[r2SCAN] cubic indium sesquioxide, Hf-O pair (Hf_In–O_i), charge -1, C1 symmetry, local vibrational mode: the highest of 5: displacement angle θ relative to ⟨111⟩ (defect O) = 16 deg